Calculated properties

At the scalar-relativistic LDA level, a pair of neutral He and Cs atoms in vacuum (pair energy minus the sum of the isolated-atom energies, lowest state found) (remark: not checked against measurements) shows an interaction energy (0.8 Å apart) of 69.72 eV, an interaction energy (0.9 Å apart) of 46.72 eV, an interaction energy (1 Å apart) of 32.40 eV, an interaction energy (1.1 Å apart) of 23.08 eV, an interaction energy (1.2 Å apart) of 16.71 eV and an interaction energy (1.3 Å apart) of 12.18 eV. According to scalar-relativistic MP2, an isolated pair of neutral S and Rh atoms (lowest electronic state found, relative to the separate atoms) (remark: not checked against measurements) has an interaction energy (1.3 Å apart) of 19.22 eV, an interaction energy (1.4 Å apart) of 9.718 eV, an interaction energy (1.5 Å apart) of 3.653 eV, an interaction energy (1.6 Å apart) of -0.017 eV, an interaction energy (1.8 Å apart) of -3.564 eV and an interaction energy (2 Å apart) of -4.176 eV. At the scalar-relativistic r²SCAN level, an isolated pair of neutral Ar and I atoms (lowest electronic state found, relative to the separate atoms) (remark: not checked against measurements) shows an interaction energy (2 Å apart) of 5.535 eV, an interaction energy (2.2 Å apart) of 2.794 eV, an interaction energy (2.4 Å apart) of 1.366 eV, an interaction energy (2.6 Å apart) of 0.637 eV, an interaction energy (2.8 Å apart) of 0.275 eV and an interaction energy (3 Å apart) of 0.101 eV. According to scalar-relativistic MP2, a pair of neutral P and K atoms in vacuum (pair energy minus the sum of the isolated-atom energies, lowest state found) (remark: not checked against measurements) has an interaction energy (0.6 Å apart) of 418.7 eV, an interaction energy (0.7 Å apart) of 276.0 eV, an interaction energy (0.8 Å apart) of 189.5 eV, an interaction energy (0.9 Å apart) of 127.9 eV, an interaction energy (1 Å apart) of 83.16 eV and an interaction energy (1.1 Å apart) of 53.69 eV. According to scalar-relativistic r²SCAN, a pair of neutral Na and Y atoms in vacuum (pair energy minus the sum of the isolated-atom energies, lowest state found) (remark: not checked against measurements) has an interaction energy (0.2 Å apart) of 8174.7 eV, an interaction energy (0.25 Å apart) of 5109.5 eV, an interaction energy (0.3 Å apart) of 3337.4 eV, an interaction energy (0.35 Å apart) of 2276.2 eV, an interaction energy (0.4 Å apart) of 1618.1 eV and an interaction energy (0.45 Å apart) of 1191.3 eV. According to scalar-relativistic r²SCAN, an isolated pair of neutral P and Bi atoms (lowest electronic state found, relative to the separate atoms) (remark: not checked against measurements) has an interaction energy (0.7 Å apart) of 629.6 eV, an interaction energy (0.8 Å apart) of 385.3 eV and an interaction energy (0.9 Å apart) of 240.8 eV. At the scalar-relativistic CCSD(T) level, a pair of neutral Sr and Cd atoms in vacuum (pair energy minus the sum of the isolated-atom energies, lowest state found) (remark: not checked against measurements) shows an interaction energy (0.45 Å apart) of 3664.9 eV, an interaction energy (0.5 Å apart) of 2664.5 eV, an interaction energy (0.6 Å apart) of 1526.3 eV, an interaction energy (0.7 Å apart) of 922.3 eV, an interaction energy (0.8 Å apart) of 558.7 eV and an interaction energy (0.9 Å apart) of 340.7 eV. At the scalar-relativistic MP2 level, a pair of neutral Mg and Nb atoms in vacuum (pair energy minus the sum of the isolated-atom energies, lowest state found) (remark: not checked against measurements) shows an interaction energy (0.25 Å apart) of 5706.9 eV, an interaction energy (0.3 Å apart) of 3715.5 eV, an interaction energy (0.35 Å apart) of 2546.9 eV, an interaction energy (0.4 Å apart) of 1825.7 eV, an interaction energy (0.45 Å apart) of 1347.2 eV and an interaction energy (0.5 Å apart) of 997.2 eV. According to scalar-relativistic Hartree-Fock, an isolated neutral Ar–Ar atom pair (pair energy minus the sum of the isolated-atom energies, lowest state found) (remark: the same calculation in r2SCAN missed its lab check on noble gases' repulsion below 80 eV) has an interaction energy (0.45 Å apart) of 1038.1 eV, an interaction energy (0.5 Å apart) of 787.5 eV, an interaction energy (0.6 Å apart) of 488.8 eV, an interaction energy (0.7 Å apart) of 325.2 eV, an interaction energy (0.8 Å apart) of 221.6 eV and an interaction energy (0.9 Å apart) of 147.1 eV. At the scalar-relativistic LDA level, a pair of neutral Ar and Nb atoms in vacuum (pair energy minus the sum of the isolated-atom energies, lowest state found) (remark: not checked against measurements) shows an interaction energy (1.2 Å apart) of 54.97 eV, an interaction energy (1.3 Å apart) of 36.72 eV, an interaction energy (1.4 Å apart) of 24.66 eV, an interaction energy (1.5 Å apart) of 16.52 eV, an interaction energy (1.6 Å apart) of 10.99 eV and an interaction energy (1.8 Å apart) of 4.420 eV. According to scalar-relativistic CCSD(T), a pair of neutral Xe and Hf atoms in vacuum (pair energy minus the sum of the isolated-atom energies, lowest state found) (remark: not checked against measurements; lacks spin-orbit coupling, which matters here) has an interaction energy (3.25 Å apart) of 0.186 eV and an interaction energy (3.5 Å apart) of 0.089 eV. At the scalar-relativistic PBE0 level, a pair of neutral Ca and Tc atoms in vacuum (pair energy minus the sum of the isolated-atom energies, lowest state found) (remark: not checked against measurements) shows an interaction energy (0.25 Å apart) of 9053.2 eV, an interaction energy (0.3 Å apart) of 6015.2 eV, an interaction energy (0.35 Å apart) of 4117.4 eV, an interaction energy (0.4 Å apart) of 2852.6 eV, an interaction energy (0.45 Å apart) of 2046.2 eV and an interaction energy (0.5 Å apart) of 1508.7 eV. At the scalar-relativistic ωB97M-V level, a pair of neutral Co and Lu atoms in vacuum (pair energy minus the sum of the isolated-atom energies, lowest state found) (remark: not checked against measurements) shows an interaction energy (1.3 Å apart) of 23.89 eV, an interaction energy (1.4 Å apart) of 13.21 eV, an interaction energy (1.5 Å apart) of 6.961 eV, an interaction energy (1.6 Å apart) of 3.408 eV, an interaction energy (1.8 Å apart) of 0.478 eV and an interaction energy (2 Å apart) of -0.571 eV. According to scalar-relativistic ωB97M-V, an isolated pair of neutral He and Rh atoms (lowest electronic state found, relative to the separate atoms) (remark: not checked against measurements) has an interaction energy (0.07 Å apart) of 10564.8 eV, an interaction energy (0.1 Å apart) of 6144.0 eV, an interaction energy (0.125 Å apart) of 4239.2 eV, an interaction energy (0.15 Å apart) of 3070.2 eV, an interaction energy (0.2 Å apart) of 1799.7 eV and an interaction energy (0.25 Å apart) of 1169.4 eV. According to scalar-relativistic PBE0, an isolated pair of neutral Cl and Ca atoms (lowest electronic state found, relative to the separate atoms) (remark: not checked against measurements) has an interaction energy (1 Å apart) of 84.33 eV, an interaction energy (1.1 Å apart) of 56.16 eV, an interaction energy (1.2 Å apart) of 38.71 eV, an interaction energy (1.3 Å apart) of 27.06 eV, an interaction energy (1.4 Å apart) of 17.78 eV and an interaction energy (1.5 Å apart) of 11.05 eV. At the scalar-relativistic LDA level, a pair of neutral Mn and Y atoms in vacuum (pair energy minus the sum of the isolated-atom energies, lowest state found) (remark: not checked against measurements) shows an interaction energy (1.2 Å apart) of 33.49 eV, an interaction energy (1.3 Å apart) of 18.50 eV, an interaction energy (1.4 Å apart) of 9.396 eV, an interaction energy (1.5 Å apart) of 4.090 eV, an interaction energy (1.6 Å apart) of 0.926 eV and an interaction energy (1.8 Å apart) of -1.648 eV. At the scalar-relativistic r²SCAN level, a pair of neutral Ga and Kr atoms in vacuum (pair energy minus the sum of the isolated-atom energies, lowest state found) (remark: not checked against measurements) shows an interaction energy (3.25 Å apart) of -0.004 eV. At the scalar-relativistic CCSD(T) level, a pair of neutral Ar and Ge atoms in vacuum (pair energy minus the sum of the isolated-atom energies, lowest state found) (remark: not checked against measurements) shows an interaction energy (2.6 Å apart) of 0.154 eV and an interaction energy (2.8 Å apart) of 0.033 eV. At the scalar-relativistic Hartree-Fock level, a pair of neutral Br and I atoms in vacuum (pair energy minus the sum of the isolated-atom energies, lowest state found) (remark: not checked against measurements) shows an interaction energy (0.3 Å apart) of 10875.8 eV, an interaction energy (0.35 Å apart) of 7430.8 eV, an interaction energy (0.4 Å apart) of 5174.4 eV, an interaction energy (0.45 Å apart) of 3660.3 eV, an interaction energy (0.5 Å apart) of 2678.3 eV and an interaction energy (0.6 Å apart) of 1544.3 eV. At the scalar-relativistic CCSD(T) level, a pair of neutral Mg and V atoms in vacuum (pair energy minus the sum of the isolated-atom energies, lowest state found) (remark: not checked against measurements) shows an interaction energy (0.15 Å apart) of 9676.4 eV, an interaction energy (0.2 Å apart) of 5525.4 eV, an interaction energy (0.25 Å apart) of 3472.0 eV, an interaction energy (0.3 Å apart) of 2360.5 eV, an interaction energy (0.35 Å apart) of 1657.9 eV and an interaction energy (0.4 Å apart) of 1154.3 eV. According to scalar-relativistic MP2, a pair of neutral Cr and Ta atoms in vacuum (pair energy minus the sum of the isolated-atom energies, lowest state found) (remark: not checked against measurements) has an interaction energy (0.9 Å apart) of 200.1 eV. According to scalar-relativistic r²SCAN, an isolated pair of neutral Na and Hf atoms (lowest electronic state found, relative to the separate atoms) (remark: not checked against measurements) has an interaction energy (0.6 Å apart) of 625.7 eV, an interaction energy (0.7 Å apart) of 357.7 eV and an interaction energy (0.8 Å apart) of 216.9 eV. According to scalar-relativistic LDA, a pair of neutral Ir and Hg atoms in vacuum (pair energy minus the sum of the isolated-atom energies, lowest state found) (remark: not checked against measurements; lacks spin-orbit coupling, which matters here) has an interaction energy (1.2 Å apart) of 139.7 eV, an interaction energy (1.3 Å apart) of 89.91 eV, an interaction energy (1.4 Å apart) of 57.74 eV, an interaction energy (1.5 Å apart) of 36.89 eV, an interaction energy (1.6 Å apart) of 23.29 eV and an interaction energy (1.8 Å apart) of 8.455 eV. At the scalar-relativistic LDA level, a pair of neutral Ne and Y atoms in vacuum (pair energy minus the sum of the isolated-atom energies, lowest state found) (remark: not checked against measurements) shows an interaction energy (0.5 Å apart) of 812.0 eV, an interaction energy (0.6 Å apart) of 467.4 eV, an interaction energy (0.7 Å apart) of 270.0 eV, an interaction energy (0.8 Å apart) of 161.1 eV, an interaction energy (0.9 Å apart) of 101.0 eV and an interaction energy (1 Å apart) of 66.01 eV. At the scalar-relativistic r²SCAN level, a pair of neutral F and Ne atoms in vacuum (pair energy minus the sum of the isolated-atom energies, lowest state found) (remark: not checked against measurements) shows an interaction energy (0.3 Å apart) of 960.2 eV, an interaction energy (0.35 Å apart) of 663.3 eV, an interaction energy (0.4 Å apart) of 467.0 eV, an interaction energy (0.45 Å apart) of 332.6 eV, an interaction energy (0.5 Å apart) of 239.7 eV and an interaction energy (0.6 Å apart) of 129.6 eV. At the scalar-relativistic Hartree-Fock level, a pair of neutral Zn and Lu atoms in vacuum (pair energy minus the sum of the isolated-atom energies, lowest state found) (remark: not checked against measurements) shows an interaction energy (0.8 Å apart) of 419.2 eV, an interaction energy (0.9 Å apart) of 250.4 eV, an interaction energy (1 Å apart) of 156.0 eV, an interaction energy (1.1 Å apart) of 99.89 eV, an interaction energy (1.2 Å apart) of 65.00 eV and an interaction energy (1.3 Å apart) of 43.12 eV. According to scalar-relativistic LDA, a pair of neutral Ne and Re atoms in vacuum (pair energy minus the sum of the isolated-atom energies, lowest state found) (remark: not checked against measurements) has an interaction energy (0.25 Å apart) of 7157.7 eV, an interaction energy (0.3 Å apart) of 4587.8 eV, an interaction energy (0.35 Å apart) of 3047.4 eV, an interaction energy (0.4 Å apart) of 2107.2 eV, an interaction energy (0.45 Å apart) of 1502.8 eV and an interaction energy (0.5 Å apart) of 1091.8 eV. At the scalar-relativistic PBE0 level, an isolated pair of neutral Fe and Y atoms (lowest electronic state found, relative to the separate atoms) (remark: not checked against measurements) shows an interaction energy (0.25 Å apart) of 10351.9 eV, an interaction energy (0.3 Å apart) of 6837.0 eV, an interaction energy (0.35 Å apart) of 4533.6 eV, an interaction energy (0.4 Å apart) of 3139.2 eV, an interaction energy (0.45 Å apart) of 2254.9 eV and an interaction energy (0.5 Å apart) of 1648.2 eV. At the scalar-relativistic MP2 level, a pair of neutral P and I atoms in vacuum (pair energy minus the sum of the isolated-atom energies, lowest state found) (remark: not checked against measurements) shows an interaction energy (1 Å apart) of 144.5 eV, an interaction energy (1.1 Å apart) of 99.31 eV, an interaction energy (1.2 Å apart) of 68.32 eV, an interaction energy (1.3 Å apart) of 46.26 eV, an interaction energy (1.4 Å apart) of 30.49 eV and an interaction energy (1.5 Å apart) of 19.37 eV. According to scalar-relativistic Hartree-Fock, a pair of neutral N and Ba atoms in vacuum (pair energy minus the sum of the isolated-atom energies, lowest state found) (remark: not checked against measurements) has an interaction energy (1.1 Å apart) of 42.87 eV, an interaction energy (1.2 Å apart) of 25.88 eV, an interaction energy (1.3 Å apart) of 15.56 eV, an interaction energy (1.4 Å apart) of 9.405 eV, an interaction energy (1.5 Å apart) of 5.747 eV and an interaction energy (1.6 Å apart) of 3.531 eV. At the scalar-relativistic PBE0 level, a pair of neutral Cu and Se atoms in vacuum (pair energy minus the sum of the isolated-atom energies, lowest state found) (remark: not checked against measurements) shows an interaction energy (1.2 Å apart) of 36.38 eV, an interaction energy (1.3 Å apart) of 21.80 eV, an interaction energy (1.4 Å apart) of 12.54 eV, an interaction energy (1.5 Å apart) of 6.593 eV, an interaction energy (1.6 Å apart) of 2.781 eV and an interaction energy (1.8 Å apart) of -1.100 eV. According to scalar-relativistic Hartree-Fock, a pair of neutral Li and Pd atoms in vacuum (pair energy minus the sum of the isolated-atom energies, lowest state found) (remark: not checked against measurements) has an interaction energy (0.8 Å apart) of 63.72 eV, an interaction energy (0.9 Å apart) of 39.45 eV, an interaction energy (1 Å apart) of 24.56 eV, an interaction energy (1.1 Å apart) of 15.47 eV, an interaction energy (1.2 Å apart) of 9.889 eV and an interaction energy (1.3 Å apart) of 6.351 eV.